Computed values

Task: estimate the HSE06-D3(BJ)//r²SCAN+rVV10 result for the reaction Al* + 3 F* + Zn(C2H5)2(g) → Al vacancy + AlF2(C2H5)(g) + ZnF(C2H5)(g) at a top Al atom (originally bonded to 3 O and 3 F) on α-Al₂O₃(0001) slab with a fluorinated surface holding 15.3 F per nm² (1.37 nm² surface cell) (remark: r2SCAN+rVV10 missed its lab check on which materials etch).
Answer: overall reaction energy per atom removed 5.12 eV

Task: estimate the r²SCAN+rVV10//rev-vdW-DF2 result for the elementary step Ta(CH₃)₃Cl* + Al(CH₃)₂Cl₂* → Ta(CH₃)₄Cl* + Al(CH₃)Cl₂* on Al-terminated Al₃Ta(110) (remark: the same calculation in rev-vdW-DF2 missed its lab check; the saddle is only one stage's, and another may be higher; DFT didn't follow the whole path).
Answer: ΔE‡ from the separately adsorbed reactants 1.93 eV

Q: What does r2SCAN meta-GGA give for an Cu atom dissolved interstitially in amorphous Ta₂O₅ (charge state +1, averaged over cells) (remark: not checked against measurements; a learned potential made the glass)?
A: The ΔE‡ for 10 Å migration from the lowest-energy site is 0.93 eV.

Q: What does ωB97M-V//ωB97X-D3(BJ) give for gaseous NbI (name: niobium monoiodide) (remark: a ground state's spin is unsure)?
A: The energy change of the anion on relaxation from the neutral geometry is -0.16 eV.

Task: estimate the r²SCAN ΔSCF result for an In atom (neighbours O at 2.15, 2.15, 2.22, 2.33 and 2.44 Å; H at 1.91 Å; nearest metal Zn at 3.16 Å; 1.91 Å from the defect) at interstitial H (charge -1; as H on metal; nearest metals In at 1.9 Å, In at 2.1 Å, In at 3.6 Å, In at 3.7 Å and In at 3.8 Å) in amorphous In-Zn-O with In:Zn = 2:1 (remark: not checked against measurements; a learned potential made the glass; usually not the lowest form at this charge; without the cell's charged background, about 0.2 eV higher per unit of positive charge).
Answer: In 3d core-level shift (CLS) from the mean In binding energy in the pristine film 0.01 eV

Task: estimate the LAK on r²SCAN geometries result for bulk ZnO (P63mc) in which scandium occupies 2.78% of the zinc positions (impurity density 1.2×10²¹ cm⁻³) (without spin-orbit coupling, periodic arrangement of neutral dopant atoms, undoped bulk r2SCAN cell dimensions) (remark: the same calculation in HSE06 missed its lab check).
Answer: computed Eg(doped) − Eg(undoped), taken between host-like band edges 0.051 eV

Q: What does r²SCAN on r²SCAN+rVV10 geometries give for a surface Rh atom (bonded to 9 Rh, and to C and Co of the adsorbate; 0.1 Å above the adsorbate-free surface's top heavy atom) beside the adsorbed product of the step CoCp(CO)2 → Co(C5H5)(CO)* + CO* on clean (111) surface of rhodium (surface coverage 1.01 nm⁻²) (remark: the product may have lower forms)?
A: The Bader effective charge of rhodium in the ground state is 0.00 e and the Bader atomic charge q(Rh) in the core-hole final state, hole charge counted is -0.12 e.

Task: estimate the RPBE//r²SCAN+rVV10 result for the reaction Si2H6(g) → Si2H5* + H* (dissociative adsorption) at the two atoms of one dimer (bare Si and bare Si) on clean Si(001)-2×1, with one Sn atom in the nearest like top site that isn't bonded to the site (2.36 nm² cell) (remark: not checked against measurements).
Answer: E_ads of the unreacted molecule (negative = bound) 0.14 eV and energy of the product relative to the separated reactants -1.54 eV